compound  system  method  remark  adsorption energy of the intact molecule, negative when bound [eV]
a-HfO2 with 6.7 F/nm²  HfCl4 adsorbed, 1.19 nm² supercell  ωB97M-V//r2SCAN+rVV10  not checked against measurements; includes a rearrangement of the surface; one patch of a glass that a learned potential made; the slab has a lower form  -2.06
amorphous Si3N4 with 4.3 F and 4.3 NH per nm²  tricarbonyl(2,3-dimethylbutadiene)ruthenium adsorbed, 1.16 nm² cell  rev-vdW-DF2//r2SCAN+rVV10  not checked against measurements; one patch of a glass that a learned potential made; the slab has a lower form  -0.69